Computed values

DD-PBE0 on HSE06 geometries run on BN (F-43m), vanadium (V, which isn't a vacancy) on B's site, charge -1, spin 3/2, about C3v symmetry, nucleus: B with 4 N at 1.50 to 1.58 Å, 2.64 Å from the atom with the most spin, mean of 3 alike finished: isotropic ¹¹B hyperfine coupling a = 4.00 MHz, axial ¹¹B hyperfine coupling b (A∥ = a + 2b) = 1.07 MHz, quadrupole coupling eQVzz/h of ¹¹B = -0.59 MHz, net spin on the atom (in its Voronoi cell) = 0.034 electrons